First-principles data

BH2OH adsorbed on Mo(110) | rev-vdW-DF2 (remark: this method missed its lab check) | energy of adsorption (negative = exothermic) -2.17 eV | formation energy referenced to gas-phase BH3, H2O and H2 -3.61 eV
adsorbed SiH4 on amorphous InGaZnO4 at an OH coverage of 6.9 groups per nm², associative (non-dissociative) adsorption at 0.86 nm⁻² | r2SCAN+rVV10 in VASP (remark: not checked against measurements; one small patch, and a learned potential made the glass; the surface is metastable, as it has a lower form) | adsorption energy, defined as E(adsorbate/surface) − E(surface) − E(free adsorbate) -0.37 eV
adsorbed 1,3-C6H8 (cyclohexadiene) on Ru(10-15), chd: 1,3-cyclohexadiene | RPBE//rev-vdW-DF2 (remark: the same calculation in rev-vdW-DF2 missed its lab check) | energy of adsorption (negative = exothermic) -1.60 eV | reaction energy of formation from gaseous CH4 and gaseous H2 5.66 eV
N2H4 adsorbed on H-terminated Si(100)-(2×1) with one H per dimer atom, associative (non-dissociative) adsorption at 0.85 nm⁻² | rev-vdW-DF2//r2SCAN+rVV10 (remark: not checked against measurements) | adsorption energy, defined as E(adsorbate/surface) − E(surface) − E(free adsorbate) -0.28 eV
SiCl4 adsorbed on fluorinated monoclinic HfO2(001), with 7.6 bridging F per nm², coverage 0.95 per nm², intact | RPA+rSE@PBEsol//r2SCAN+rVV10 (remark: not checked against measurements; one of several forms of this termination; the surface is metastable, as it has a lower form; at best metastable, as a reacted form is lower in r2SCAN+rVV10) | adsorption energy, defined as E(adsorbate/surface) − E(surface) − E(free adsorbate) -0.55 eV
H2Se(ads) on surface-fluorinated α-phase Al2O3(0001) with 15.3 bridging F per 100 Å², associative (non-dissociative) adsorption at 0.73 nm⁻² | HSE06-D3//r2SCAN+rVV10 (remark: not checked against measurements) | adsorption energy, defined as E(adsorbate/surface) − E(surface) − E(free adsorbate) -0.22 eV
acetic acid adsorbed on amorphous SiO2 with 4.1 F per nm², associative (non-dissociative) adsorption at 0.69 nm⁻² | ωB97M-V//r2SCAN+rVV10 (remark: not checked against measurements; one small patch, and a learned potential made the glass; the surface is metastable, as it has a lower form) | adsorption energy, defined as E(adsorbate/surface) − E(surface) − E(free adsorbate) -0.70 eV
SiI4 on the Mo/Si-terminated (110) surface of tetragonal MoSi2 | r2SCAN+rVV10//rev-vdW-DF2 (remark: the same calculation in rev-vdW-DF2 missed its lab check) | energy of adsorption (negative = exothermic) -3.08 eV | formation energy referenced to gas-phase HI, SiH4 and H2 -5.84 eV
SiI2/IrSi(011), Si-terminated, axes b < a < c | RPBE//rev-vdW-DF2 (remark: the same calculation in rev-vdW-DF2 missed its lab check) | energy of adsorption (negative = exothermic) -2.35 eV | formation energy referenced to gas-phase HI, SiH4 and H2 -2.38 eV
adsorbed ZnCl2 on Cu(111) | RPBE//rev-vdW-DF2 (remark: the same calculation in rev-vdW-DF2 missed its lab check; some starts fell apart, so it may be short-lived) | energy of adsorption (negative = exothermic) -0.25 eV | formation energy (reference species: Zn(s), HCl(g), H2(g)) -1.31 eV
Cl atom adsorbed on Ir(111) at a Si precoverage of 16.5 nm⁻², cell cross-section 1.03 nm^2 | RPBE//rev-vdW-DF2 (remark: the same calculation in rev-vdW-DF2 missed its lab check on clean surfaces; the layer has a lower arrangement that the search missed; the layer is metastable) | energy of adsorption (negative = exothermic) -3.51 eV | adsorption energy penalty vs. the clean surface (positive = weaker binding) -0.95 eV
HCOOH on β-Si3N4(0001) with surface coverages of 6.0 OH/nm² and 6.0 NH/nm², associative (non-dissociative) adsorption at 0.67 nm⁻² | rev-vdW-DF2//r2SCAN+rVV10 (remark: not checked against measurements; the surface is metastable, as it has a lower form) | adsorption energy, defined as E(adsorbate/surface) − E(surface) − E(free adsorbate) -0.65 eV
adsorbed WOCl3 on W(110) | RPBE//rev-vdW-DF2 (remark: the same calculation in rev-vdW-DF2 missed its lab check) | energy of adsorption (negative = exothermic) -3.43 eV | E_f (vs. W(s), HCl(g), H2O(g), H2(g)) -3.85 eV
(2,4-dimethylpentadienyl)(ethylcyclopentadienyl)ruthenium adsorbed on diamond(100)-(2×1), with one H on each dimer atom, associative (non-dissociative) adsorption at 0.99 nm⁻² | r2SCAN+rVV10 (remark: not checked against measurements) | adsorption energy, defined as E(adsorbate/surface) − E(surface) − E(free adsorbate) -0.75 eV
MoF6 adsorbed on the hydroxylated anatase TiO2 (001) surface (4.7 terminal OH nm⁻²), associative (non-dissociative) adsorption at 0.78 nm⁻² | rev-vdW-DF2//r2SCAN+rVV10 (remark: not checked against measurements; the real surface's reconstruction is left out; at best metastable, as a reacted form is lower in r2SCAN+rVV10) | adsorption energy, defined as E(adsorbate/surface) − E(surface) − E(free adsorbate) -0.78 eV
CH3C(CH2)CH3/Al3Ti(110) (Al-terminated) | r2SCAN+rVV10//rev-vdW-DF2 (remark: the same calculation in rev-vdW-DF2 missed its lab check) | energy of adsorption (negative = exothermic) -0.56 eV | reaction energy of formation from gaseous CH4 and gaseous H2 3.14 eV